Simulation summary

Formula, Space group, Theory, Remark, Computed E_gap [eV]
V3Mo2F12, P-31m, r²SCAN+U, -, 1.99
BaZr(BO3)2, R-3c, DFT-PBE, -, 4.32
Y3O3ICl2, No. 12, r²SCAN+rVV10, -, 4.91
Rb2Sr(O2)2, No. 70, DFT-r2SCAN, -, 2.48
NbHTe2, No. 194, DFT-HSE06, -, 1.57
PbCdSe2, No. 156, DFT-HSE06, -, 1.60
Li3SbSe4, P-43m, DD-RSH-CAM with spin-orbit coupling, -, 4.41
Tm2TeS2, No. 164, DFT-r2SCAN, 4f levels left out, 1.94
Ni2CoSiS4, C2, DFT-r2SCAN, -, 0.37
LiBiSe2, P-3m1, r²SCANh, -, 1.79
CaMg4GeSb2, No. 166, DFT-HSE06, -, 0.95
B6S, R-3m, DFT-r2SCAN, -, 1.41